First-principles data

Task: estimate the optPBE-vdW result for SrZnBiH (P3m1).
Answer: lowest zone-center optical phonon frequency (negative if imaginary) 89.60 cm-1

Q: What does PET-OMat-S (machine-learned potential) give for W5Co2Ni5 (C2/m)?
A: The lowest zone-center optical phonon frequency (negative if imaginary) is 91.75 cm-1.

Q: What does CHGNet 0.3.0 (machine-learned potential) give for Ca3W2O7 (I4/mmm)?
A: The lowest zone-center optical phonon frequency (negative if imaginary) is -189.0 cm-1.

Task: estimate the PET-MAD-S 1.6 (machine-learned potential) result for triclinic Hf2Ga3 (P-1).
Answer: lowest zone-center optical phonon frequency (negative if imaginary) 47.12 cm-1

Task: estimate the PET-OMAD-S+D3(BJ) (machine-learned potential) result for triclinic C7H9NO2S (P1) (at 2 GPa).
Answer: lowest zone-center optical phonon frequency (negative if imaginary) 51.20 cm-1

Task: estimate the PBEsol result for tetragonal Ti2RuNi2Ag5 (P4/mmm).
Answer: lowest zone-center optical phonon frequency (negative if imaginary) 48.13 cm-1

Task: estimate the PBEsol result for orthorhombic FeS2 (Pnnm) (on the lattice of FeSe2).
Answer: lowest zone-center optical phonon frequency (negative if imaginary) 160.7 cm-1

Q: What does vdW-DF2 give for tetragonal Li3SbO4 (I4/mmm)?
A: The lowest zone-center optical phonon frequency (negative if imaginary) is -82.03 cm-1.

Task: estimate the vdW-DF-C09 result for hexagonal SrCuGa (P63/mmc).
Answer: lowest zone-center optical phonon frequency (negative if imaginary) 82.95 cm-1

Q: What does PBEsol give for cubic TiV15 (Pm-3m)?
A: The lowest zone-center optical phonon frequency (negative if imaginary) is 138.4 cm-1.

Q: What does PET-OMat-S (machine-learned potential) give for CsNa2AsSe4 (I-42m)?
A: The lowest zone-center optical phonon frequency (negative if imaginary) is 35.37 cm-1.

Task: estimate the PET-OMat-S (machine-learned potential) result for tetragonal LaGeBi2 (P4/mmm).
Answer: lowest zone-center optical phonon frequency (negative if imaginary) 66.25 cm-1